DFT results

When B$_{3}$AlP$_{2}$Sb$_{2}$ (P3m1) is calculated with HSE06, the conduction-band effective mass is 0.33 m₀.
When the gallium aluminum antimonide Ga$_{4}$Al$_{3}$Sb$_{7}$ (R3m) is calculated with r²SCAN, the conduction-band effective mass is 0.06 m₀.
When Rb$_{3}$ClBr$_{2}$ (P$\bar{3}$m1) is calculated with LDA, the conduction-band effective mass is 0.38 m₀.
When ZnGe2O5 (C2/c) is calculated with optB88-vdW, the conduction-band effective mass is 0.26 m₀.
When the barium tin lead oxide Ba$_{2}$SnPbO$_{6}$ (Fm$\bar{3}$m) is calculated with HSE06, the conduction-band effective mass is 0.13 m₀.
We ran r²SCAN+D3(BJ) on copper(I) dicyanamide (Cmcm) and found that its conduction-band effective mass is 0.37 m₀.
When ordered In$_{0.4}$Al$_{0.6}$Sb$_{0.8}$As$_{0.2}$ (R3m) is calculated with r²SCAN (remark: doubtful: the gap is so narrow that the bands may be inverted), the conduction-band effective mass is 0.06 m₀.
We ran r²SCAN on InAl3P3Sb (R3m) and found that its conduction-band effective mass is 0.34 m₀.
When ordered In$_{0.25}$Ga$_{0.75}$Sb (I$\bar{4}$2m) is calculated with r²SCAN (remark: doubtful: the gap is so narrow that the bands may be inverted), the conduction-band effective mass is 0.01 m₀.
When ordered Mg$_{2}$Sn$_{0.5}$Ge$_{0.5}$O$_{4}$ (P3m1) is calculated with SCAN+rVV10, the conduction-band effective mass is 0.38 m₀.
We ran HISS on InGa$_{5}$P$_{5}$Sb (P3m1) and found that its conduction-band effective mass is 0.20 m₀.
We ran r²SCAN+D3(BJ)-ATM on the cesium silver cadmium selenide CsAgCdSe$_{2}$ (Cmme) and found that its conduction-band effective mass is 0.28 m₀.
When Ca2LaTaO6 (P21/c) is calculated with r²SCAN, the conduction-band effective mass is 1.19 m₀.
When SbInS3 (R3c) is calculated with r²SCAN, the conduction-band effective mass is 2.16 m₀.
When As2S2Se (R-3m) is calculated with mBJ (remark: doubtful), the conduction-band effective mass is 0.22 m₀.
When the sodium yttrium bismuth selenide Na$_{2}$YBiSe$_{4}$ (P2/m) is calculated with SOGGA11, the conduction-band effective mass is 0.32 m₀.
We ran rev-vdW-DF2 on SrAu$_{2}$SiS$_{3}$Se (P1) and found that its conduction-band effective mass is 0.28 m₀.
When ordered MgHf$_{0.5}$Ti$_{0.5}$N$_{2}$ (P2/m) is calculated with rSCAN (remark: doubtful), the conduction-band effective mass is 0.44 m₀.
When the lithium thorium lead selenide Li$_{2}$ThPbSe$_{4}$ (P2/m) is calculated with r²SCAN, the conduction-band effective mass is 0.86 m₀.
We ran PBEsol on AuNO$_{3}$ (R$\bar{3}$c) and found that its conduction-band effective mass is 0.75 m₀.
We ran r²SCAN on the potassium lithium selenide KLiSe (Pnma) and found that its conduction-band effective mass is 0.29 m₀.
When the lead zinc telluride Pb$_{3}$Zn$_{2}$Te$_{5}$ (I$\bar{4}$m2) is calculated with AK13, the conduction-band effective mass is 2.13 m₀.
We ran PBEsol on ordered Ga$_{0.8}$Al$_{0.2}$P$_{0.8}$Sb$_{0.2}$ (Imm2) (remark: doubtful) and found that its conduction-band effective mass is 0.31 m₀.
We ran optPBE-vdW on the yttrium lutetium oxide Y$_{3}$LuO$_{6}$ (P3m1) and found that its conduction-band effective mass is 0.84 m₀.